First-principles data

With MACE-MPA-0 (machine-learned potential), we obtain for MgZnS2 (space group Cm) (-1.2% biaxial strain in the (001) plane) an energy relative to the unstrained cell of 2.259 meV/atom and a mean in-plane stress, positive in tension of -1.412 GPa.

With PET-OMAD-S (machine-learned potential), we obtain for a sheet of InI (+1% uniaxial strain in its plane, at right angles to a shortest lattice vector, other dimensions held) an energy relative to the unstrained cell of 0.287 meV/atom and a uniaxial stress, positive in tension of 0.159 N/m.

With DFT (PBEsol), we obtain for LiGaGe (space group P6_3mc, #186) (+1% biaxial strain in the (0001) plane) an energy relative to the unstrained cell of 1.684 meV/atom and a mean in-plane stress, positive in tension of 1.532 GPa.

Calculations on berndtite (tin disulfide) (space group P-3m1, #164) (-2.4% biaxial strain in the (0001) plane) with SevenNet-0+D3(BJ) (machine-learned potential) yield an energy relative to the unstrained cell of 11.51 meV/atom and a mean in-plane stress, positive in tension of -3.550 GPa.

Calculations on rutile-type zirconia (space group P4_2/mnm, #136) (-1.2% biaxial strain in the (100) plane) with rigid-ion Morse (force field) yield an energy relative to the unstrained cell of 3.694 meV/atom and a mean in-plane stress, positive in tension of -3.866 GPa.

Calculations on a two-dimensional structure of HfZrSe2Te2 (+1.5% uniaxial strain along a shortest lattice vector) with DFT (PBE) yield an energy relative to the unstrained cell of 1.443 meV/atom and a uniaxial stress, positive in tension of 0.776 N/m.

With PET-OMat-S (machine-learned potential), we obtain for W2MoO9 (space group Cmmm, #65) (+1.5% uniaxial strain along [010], other dimensions held) an energy relative to the unstrained cell of 3.614 meV/atom and a uniaxial stress, positive in tension of 4.985 GPa.

Calculations on CdHgSTe (space group R3m, #160) (+2.25% shear strain between [1-100] and [0001]) with DFT (PBEsol) yield an energy relative to the unstrained cell of 0.533 meV/atom and a shear stress of 0.255 GPa.